Computed values

La(CN2)Cl in P2_1/m was studied in DFT (r2SCAN), where its aa component of the lattice thermal conductivity tensor at 300 K (BTE with r2SCAN force constants) equals 4.01 W m⁻¹ K⁻¹, its lattice thermal conductivity along the b axis at 300 K (BTE, r2SCAN) equals 4.24 W m⁻¹ K⁻¹, its c-axis lattice thermal conductivity at 300 K from the Boltzmann transport equation with r2SCAN equals 2.83 W m⁻¹ K⁻¹, its phonon MFP at 50% of cumulative κL at 300 K from the Boltzmann transport equation with r2SCAN equals 17.4 nm, its isotopically pure average lattice thermal conductivity at 300 K (r2SCAN, BTE) equals 3.69 W m⁻¹ K⁻¹ and its relative weight of four-phonon processes in the scattering of heat-conducting phonons at 300 K (r2SCAN Boltzmann transport) equals 6.7 %.

Cu3MgV4O14 in P1 was studied in r²SCAN+U, where its calculated Kane parameter Ep for the transition across the lowest direct bandgap equals 0.01 eV, its calculated absorption onset offset E_onset − Eg equals 0.26 eV, its 589 nm birefringence equals 0.309 and its RI at 589 nm equals 2.41.

K5Hg2Te5 in C2/m was studied in r²SCAN+rVV10, where its magnetization M equals 0.00 Bohr magnetons per atom.

Within r²SCAN+U, Cu3SiO4 in I-42m is found to have a formation energy of -1.48 eV/atom.

The (1 1 1) face of Tl5Nb2S4Br9 in Immm was studied in r²SCAN+rVV10, where its E_surf equals 0.28 J/m².

Within DFT (r2SCAN), CuGeAsSe in R3m (remark: without scattering by electrons; metallic, and in good metals electrons carry most of the heat; the lattice part leaves out scattering by electrons, so may be too high) is found to have an aa component of the lattice thermal conductivity tensor at 300 K (BTE with r2SCAN force constants) of 15.36 W m⁻¹ K⁻¹, a lattice thermal conductivity along the b axis at 300 K (BTE, r2SCAN) of 15.36 W m⁻¹ K⁻¹, a c-axis lattice thermal conductivity at 300 K from the Boltzmann transport equation with r2SCAN of 12.38 W m⁻¹ K⁻¹, an isotopically pure average lattice thermal conductivity at 300 K (r2SCAN, BTE) of 14.72 W m⁻¹ K⁻¹ and a maximum directional lattice thermal conductivity at 300 K from the Boltzmann transport equation with r2SCAN of 15.36 W m⁻¹ K⁻¹.

YAl2Si2 in P-3m1 was studied in DFT (r2SCAN), where its room-temperature resistivity equals 15.0 micro-ohm cm.

Within r²SCANh, Ta2O5 in Pmmn is found to have a static k value of 35.3. In experiments on Ta2O5 (phase not stated), the static permittivity is 24 (approximate value).

TbGa in Cmcm was studied in DFT (r2SCAN), where its Ep,mid/Ep,max of the three principal plasma energies equals 0.82, its total solar absorptance of a smooth, flat surface equals 52 %, its daylight transmittance at a film thickness of 10 nm equals 34.5 %, its −ε′/ε″ (555 nm) equals 0.00, its reflectance R at λ = 555 nm equals 44 % and its reflectance contrast between polarisations at 555 nm equals 22 points.

SrIn2As2 in P6_3/mmc was studied in r²SCAN+rVV10, where its shear modulus equals 33 GPa and its tensile modulus equals 82 GPa.

PtGaO4 in I4_1md was studied in DFT (r2SCAN), where its atomic volume equals 10.4 Å³ per atom.

Ba2HgS3 in Pnma was studied in r²SCAN+rVV10, where its calculated E_gap equals 1.77 eV.

Within DFT (r2SCAN), LaMnSbO in P4/nmm is found to have a phonon MFP at 50% of cumulative κL at 300 K from the Boltzmann transport equation with r2SCAN of 33.4 nm and a relative weight of four-phonon processes in the scattering of heat-conducting phonons at 300 K (r2SCAN Boltzmann transport) of 7.3 %.

Within r²SCAN+U, Ba3Ru2O9 in C2/c is found to have a magnetization M of 0.00 Bohr magnetons per atom.

Within DD-r²SCANH with spin-orbit coupling, Pb2MoO5 in C2/m is found to have an excess of the smallest direct bandgap over the fundamental bandgap at the DD-r2SCANH level of 0.31 eV.

MnInTeO6 in Pc was studied in r²SCAN+U (remark: the magnetic order is undecided), where its magnetization M equals 0.00 Bohr magnetons per atom.

ordered Mg0.5Zn0.5Se in P-4m2 was studied in r²SCAN+rVV10, where its shear modulus equals 22 GPa and its tensile modulus equals 58 GPa.

Within a photodiode's simulation (drift-diffusion, with HSE06's gap and carriers and r²SCAN's spectrum), MgHfN2 in I4_1/amd is found to have a bandwidth-efficiency product of 0.00 GHz.

Within derived from AMSET without the carriers' screening of phonons (r²SCAN's bands fitted to HSE06's, with spin-orbit coupling), and from the phonons' Boltzmann equation (r²SCAN+rVV10), Cd2ZnTe3 in Cc is found to have a dimensionless figure of merit at 600 K, optimized over hole concentration, with the phonon thermal conductivity scaled from 300 K of 0.339.

Within r²SCAN+rVV10, Ga5As3S3 in Pmm2 is found to have an aa component of the lattice thermal conductivity tensor at 300 K (BTE with r2SCAN force constants) of 19.82 W m⁻¹ K⁻¹, a lattice thermal conductivity along the b axis at 300 K (BTE, r2SCAN) of 7.39 W m⁻¹ K⁻¹, a c-axis lattice thermal conductivity at 300 K from the Boltzmann transport equation with r2SCAN of 11.99 W m⁻¹ K⁻¹, a phonon MFP at 50% of cumulative κL at 300 K from the Boltzmann transport equation with r2SCAN of 129.2 nm, an isotopically pure average lattice thermal conductivity at 300 K (r2SCAN, BTE) of 13.27 W m⁻¹ K⁻¹ and a relative weight of four-phonon processes in the scattering of heat-conducting phonons at 300 K (r2SCAN Boltzmann transport) of 10.4 %.

Within G0W0 from r²SCAN, BaSrZrNbO6 in F-43m is found to have a band narrowing at EF from r2SCAN to G0W0 of 9 %, a r2SCAN+G0W0 occupied QP bandwidth of 0.57 eV and a G0W0 quasiparticle weight at the Fermi level (r2SCAN starting point) of 0.601.

Within GLLB-SC, ZnHfO3 in R-3c is found to have an electronic band gap (DFT, GLLB-SC) of 6.09 eV.

Within r²SCAN+rVV10, Cr3S4-type Co3Se4 is found to have a bulk modulus K of 88 GPa.

InAl2N3 in Cmc2_1 was studied in HSE06+D3, where its calculated minimum direct band gap equals 3.71 eV, its calculated energy gap including spin-orbit interaction equals 3.71 eV, its D_calc equals 5.06 g/cm^3 and its formation energy ΔEcp relative to the most competing phases equals 7 meV/atom.